With PBEsol ΔSCF on r²SCAN+rVV10 geometries, we obtain for a surface Ge atom (bonded to 3 Ge, and to N of the adsorbate; 0.4 Å below the adsorbate-free surface's top heavy atom) beside the adsorbed product of the step SiH(NMe2)3 → SiH(NMe2)2* + NMe2* on clean Ge(100)-p(2×2) with buckled dimers (adsorbed at a surface density of 0.78 × 10¹⁴ per cm²) (remark: its lab check passed, but had no case like this; a 3p hole stands in for the 3d one; the product may have lower forms) a core-level Ge 3d5/2 binding energy (from the vacuum level of the adsorbate-free surface, calibrated to one measured line) of 33.79 eV and a core-level Ge 3d5/2 binding-energy shift (relative to the substrate's own line) of -0.03 eV.